## Si(100)-(2×1) with coadsorbed OH and H (one pair per dimer, all OH along one edge of the dimer row), band of the Mo-Cl stretch of Cl bonded to Mo (mixed with the skeletal bend at Mo bonded to Cl and three O; one mode per cell) at the reacting site after the step O-H* + MoO2Cl2 → O-MoO2Cl* + HCl, lateral cell size 1.2 nm²
rev-vdW-DF2 results
remark: not checked against measurements; the product may have lower forms
IR intensity per cell with the field normal to the surface: 30 km/mol

## Q³ α-cristobalite SiO2(101) surface (4.9 SiOH nm⁻²), band of the skeletal bend at Mo bonded to five C and O (mixed with the skeletal bend at C bonded to Mo and O; one mode per cell) at the reacting site after the step Mo(CO)6 → Mo(CO)5* + CO, lateral cell size 1.6 nm²
DFT-PBEsol results
remark: not checked against measurements; the product may have lower forms; rough, from few k-points
in-plane infrared intensity I_x + I_y per cell: 9.1 km/mol

## β-Si3N4(0001) with 6.0 NH2/nm² and 6.0 NH/nm², band of the Hf-N stretch of N bonded to two C and Hf (mixed with the torsion of CH3 bonded to N; one mode per cell) at the reacting site after the step N-H* + HfCp(NMe2)3 → N-Hf(C5H5)(NMe2)2* + HNMe2, lateral cell size 1.5 nm²
DFT-PBEsol results
remark: not checked against measurements; the product may have lower forms; less sure, as it couples to atoms that were held; rough, from few k-points
in-plane infrared intensity I_x + I_y per cell: 7.6 km/mol